Within optB88-vdW//r2SCAN+rVV10, the reaction Hf(NMe2)4 → C8H23HfN4* + H* (by C-H scission; Hf(NMe2)4 = tetrakis(dimethylamido)hafnium) at a full inhibitor layer of 3-hexyne (bound by hexyne → C6H9* + ½ H2; 3.2 per nm²) on bare Ru(0001) (1.57 nm² cell) (remark: not checked against measurements; a product has no bond to the surface, and might desorb) is found to have an adsorbed-product state energy with respect to the isolated reactants of 0.26 eV. Within ωB97M(2)//PBE0-D3(BJ), the gas-phase reaction Mg(nPr)2 → MgH(nPr) + propene (remark: not checked against measurements) is found to have a one-step enthalpy of the transition state relative to the reactants at 298 K of 134.3 kJ/mol. Within r2SCAN+rVV10, monoclinic (P21/c) ZrO2 with Y on 6.25% of the cation sites and compensating vacancies on 1.56% of the O sites (clamped to the polar phase's (001) plane at -2% biaxial strain, in its own lowest orientation, one quasi-random Zr30Y2O63 cell) is found to have a V/N_cation of 34.42 Å3 and an in-plane film stress, averaged over the two in-plane directions (tensile > 0) of -9.6 GPa. the electron-impact fragmentation of GaF(OH) gas into the cation Ga(OH)⁺ and the atomic anion F⁻ was studied in PBE0-D3(BJ)//ωB97X-D3(BJ) (remark: not checked against measurements), where its thermochemical reaction threshold ΔE(0 K) equals 9.45 eV. the gas-phase reaction InMe2(OiPr) → InMe2(OH) + propene was studied in PBE0-D3(BJ), where its absolute value of the TS imaginary frequency equals 1311 cm⁻¹, its d(C-H) of the breaking bond in the transition state equals 1.597 Å, its d(O-C) of the breaking bond in the transition state equals 1.645 Å and its d(O-H) of the forming bond in the transition state equals 1.111 Å. A Cl atom (bonded to 2 Ru and Al of the surface; one of 3 alike) of reacted GeCl4 (split into ClGe (on Ru) and 3 × Cl (on Al and Ru)) on clean RuAl(110) slab (coverage 1.00 per nm²) was studied in PBEsol ΔSCF on r2SCAN+rVV10 geometries (remark: not checked against measurements; other products may be lower), where its Cl 2p3/2 binding energy shift relative to Cl bonded to Ge in gas-phase GeCl₄ (work function of the adsorbate-free surface added) equals -2.69 eV. atomic N overlayer on the Co-Si co-terminated (100) face of CoSi (1.17 nm² cell) was studied in RPBE//rev-vdW-DF2 (remark: not checked against measurements; the surface itself rearranges; lies above a mixture of thinner and denser layers in rev-vdW-DF2), where its integral formation energy per adsorbate at 6.8 nm⁻², referred to gaseous N₂ equals 0.68 eV and its integral formation energy per adsorbate at 8.5 nm⁻², referred to gaseous N₂ equals 0.62 eV. Within RPBE, the Σ5 (001) twist grain boundary in fluorite NiSi2 (remark: not checked against measurements; a lower structure may exist) is found to have a σ_GB (grain boundary energy) of 0.860 J m⁻². PF₂* dissociation to PF* + F* at the (111) surface of iridium was studied in RPBE//rev-vdW-DF2, where its E_a from the adsorbed reactant equals 1.09 eV. The Si_{Ga}-Li_{Zn} complex in InGaZnO₄ (indium gallium zinc oxide) in P2/m (Ga and Zn ordered in rows, charge 0, C1 symmetry, local vibrational mode: the highest of 4) was studied in RPBE at r2SCAN's lattice (remark: its lab check passed, but had no case like this), where its harm. freq. equals 880 cm⁻¹. Mg_{Y} in rhombohedral yttrium oxide fluoride in R3̄m was studied in DD-RSH-CAM, where its Mg–F nearest-neighbour bond length for charge +2 equals 1.95 Å, its distance of the Mg atom from the lattice site, charge +2 equals 0.63 Å, its Mg–O nearest-neighbour bond length for charge +1 equals 2.00 Å, its distance of the Mg atom from the lattice site, charge +1 equals 0.49 Å, its Mg–O nearest-neighbour bond length for charge -1 equals 2.03 Å and its distance of the Mg atom from the lattice site, charge -1 equals 0.38 Å. N on O's site in amorphous In-Ga-Zn oxide (In:Ga:Zn = 2:3:1) (at an O site originally bonded to Ga at 1.85 Å, Ga at 2.02 Å, In at 2.09 Å) was studied in HSE (remark: a learned potential made the glass; not checked against measurements, and a related check on crystals missed; the RPA puts such levels lower in energy; one site in one model; includes a lasting rearrangement of the glass), where its (+1/-1) defect level below the bottom of the conduction band equals 0.58 eV. a missing aluminum atom at the C15 Al₂Lu(100) surface terminated by lutetium (ideal cut, lowest-energy termination) was studied in RPBE (remark: not checked against measurements; its lowest form is Lu vacancy plus Lu on Al's site; this ideal face wouldn't be stable in equilibrium), where its effective energy of formation at 300 °C with respect to the bulk stoichiometric crystal equals 0.28 eV. A Ga atom (bonded to 4 O; 3.11 Å from the defect) at interstitial H (charge -1; as H on metal; nearest metals Ga at 1.6 Å, Zn at 2.1 Å, Ga at 2.6 Å, Zn at 2.7 Å and Ga at 3.1 Å) in In-Ga-Zn oxide (amorphous, 1:1:2 metal atomic ratio) was studied in r²SCAN (remark: not checked against measurements; a learned potential made the glass; usually not the lowest form at this charge; without the cell's charged background, about 0.2 eV higher per unit of positive charge; with the core hole its sign may differ), where its initial-state gallium 1s core-electron binding energy minus its mean value in the film without defects equals -0.20 eV and its initial-state Ga 1s core-level binding energy shift relative to the same atom in the defect-free structure equals -0.20 eV. the reaction Ni(dmap)* → Ni(CH3N(CH3)CH2C(CH3)O)* + H* on Ni-terminated δ-Ni2Si(100) (axes b < a < c) (dmap: 1-dimethylamino-2-propoxide) was studied in harmonic transition-state theory on r2SCAN+rVV10//rev-vdW-DF2 (remark: the same calculation in rev-vdW-DF2 missed its lab check on barriers), where its decadic logarithm of the forward rate coefficient in s⁻¹ at 200 °C equals 6.8, its decadic logarithm of the forward rate coefficient in s⁻¹ at 300 °C equals 8.1, its decadic logarithm of the forward rate coefficient in s⁻¹ at 400 °C equals 8.9 and its base-10 logarithm of the per-site reverse rate constant in s⁻¹ at 300 °C and unit coverages equals 8.5. gaseous CrI was studied in PBE0-D3(BJ), where its d_Cr-I (central atom-ligand bond) equals 2.542 Å, its intrinsic atomic orbital charge on the central Cr equals 0.54 e and its q_Bader(Cr), central atom equals 0.60 e. Within r2SCAN+rVV10, wurtzite AlN co-doped with Be (12.5% of cation sites) and Ti (12.5% of cation sites) (stress-free, one quasi-random Al36Be6Ti6N48 cell) is found to have a V/N_cation of 20.51 Å3, a c/a lattice parameter ratio of 1.574 and an internal parameter u averaged over the cell of 0.3862. gaseous CH2CHO (name: vinoxy radical) was studied in CCSD(T)//ωB97X-D3(BJ) (remark: not checked against measurements), where its vertical IP equals 10.34 eV, its adiabatic ionization potential with rearrangement of the cation equals 9.07 eV, its vertical EA equals 1.63 eV and its VDE (anion) equals 1.93 eV. the gas-phase reaction BiH2(NH2) → BiH + NH3 was studied in CCSD(T)//PBE0-D3(BJ) (remark: not checked against measurements; spin-orbit coupling is treated only roughly), where its ΔH(298 K) of reaction equals -29.4 kJ/mol. an O vacancy capturing one H in amorphous In-Ga-O (In:Ga = 2:1) (mean over sites) was studied in HISS + transition-state theory with r2SCAN prefactors (remark: a learned potential made the glass; not checked against measurements; in r2SCAN it would probably ionise first at some sites), where its log10 of the hop rate (s⁻¹) for the lowest-barrier H jump between metal atoms, charge state +1, 100 °C equals -11.1, its log10 of the hop rate (s⁻¹) for the lowest-barrier H jump between metal atoms, charge state +1, 250 °C equals -4.1 and its log10 of the hop rate (s⁻¹) for the lowest-barrier H jump between metal atoms, charge state +1, 400 °C equals -0.2. Within transition-state theory on rev-vdW-DF2//r2SCAN+rVV10, the reaction O-H* + RuCp2 → O-Ru(C5H5)* + CpH (RuCp2 = bis(cyclopentadienyl)ruthenium) on amorphous WO3 with 4.1 OH per nm² (a model of tungsten's native oxide) (1.46 nm² cell, gas at 10 Pa) (remark: this method missed its lab check on sticking probabilities; an approximate top, which may be no true saddle; one patch of a glass that a learned potential made; with estimated vibrations) is found to have an Arrhenius E_a of the reaction from the adsorbed state at 250 °C of 1.08 eV, a log10(k/s⁻¹) from the adsorbed state at 250 °C of 2.7, a log10 of the reverse rate constant in s⁻¹ at 250 °C of 12.0 and a log10 of the reaction probability at 250 °C of -7.1. Within optB88-vdW//rev-vdW-DF2, the elementary step CH₃C(CH)CH* + * → CH₃CCH* + CH* on Mo(110) (remark: not checked against measurements) is found to have a reaction energy at infinite separation of the adsorbed species of -1.09 eV. Within PBEsol + Kubo-Greenwood, Cu₈₀O₂₀ with an amorphous structure (melt-quenched, atoms at rest) (remark: the same calculation in r2SCAN missed its lab check on glasses; a learned potential made the glass) is found to have a residual electrical resistivity ρ_res of 262 μΩ-cm. perovskite SrTiO₃ with 2 Er substituting for Ti and 1 O vacancy per 4 formula units (lowest arrangement found, stress-free, space group Pm) was studied in r2SCAN+rVV10 (remark: not checked against measurements; 4f levels left out), where its calculated VBM–CBM gap equals 2.9 eV.